BiI3 [P-31m] | r2SCAN+rVV10 | magnitude of the I quadrupole coupling constant: 710 MHz | max. NQR freq. (I): 213 MHz
TiTa4B6 [Cmmm] | r2SCAN meta-GGA | electronic DOS at the Fermi energy: 0.18 per eV per atom
Mn3FeCr8O16 [Cm] | r2SCAN+U | spin splitting between the valence band edges: 0.73 eV | opposite-spin conduction band edge above the CBM: 0.15 eV
Al6FeNi5 [Cmmm] | r2SCAN meta-GGA | formation energy per atom: -0.60 eV/atom
C10H11ClN2OS [P-1] | r2SCAN+rVV10 | C 2p orbital occupancy per atom: 2.7 | band center ε_2p − E_VBM of occupied C states: -5.11 eV | H 1s orbital occupancy per atom: 0.7 | band center ε_1s − E_VBM of occupied H states: -6.11 eV | O 2p orbital occupancy per atom: 4.6 | band center ε_2p − E_VBM of occupied O states: -3.97 eV
B2InRh5Sc2 [P4/mbm] | r2SCAN meta-GGA | atomic volume: 13.8 Å³/atom
Mg4Mn9O13 [R3m] | r2SCAN+U | hole eff. mass (ab plane): 2.7 m₀
V6RuIr [Amm2] | r2SCAN meta-GGA | N_3d(E_F) of V in states/(eV·V atom): 0.57 | N_4d(E_F) of Ru in states/(eV·Ru atom): 0.30 | N_5d(E_F) of Ir in states/(eV·Ir atom): 0.24
Cl6CuOs [C2/m] | r2SCAN+rVV10 | cohesive energy with SOC: 3.23 eV/atom
MnHP2O7 [P21/c] | r2SCAN+U | mean combined spin moment of each Mn atom and the polarization it induces: 4 μ_B
Nb6RuZn [Pm-3] | r2SCAN meta-GGA | imaginary part of the interband dielectric function at 0.5 eV: 123 | imaginary part of the interband dielectric function at 0.75 eV: 76 | imaginary part of the interband dielectric function at 1 eV: 67 | imaginary part of the interband dielectric function at 1.25 eV: 64 | imaginary part of the interband dielectric function at 1.5 eV: 55 | imaginary part of the interband dielectric function at 2 eV: 33
BiCoSn4 [C2/c] | r2SCAN meta-GGA | total magnetic moment per atom: 0.11 μB/atom
C11H9F3N4O2 [P-1] | r2SCAN+rVV10 | calculated E_g: 1.71 eV
Ga2LaPtZn [Imm2] | r2SCAN meta-GGA | DOS at E_F with SOC: 0.44 per eV per atom
IrRh2Sr [R-3m] | r2SCAN meta-GGA | calculated E_g: 0.00 eV
F8HgLi2Zr [I-4] | r2SCAN meta-GGA | CBM effective mass: 1.10 m₀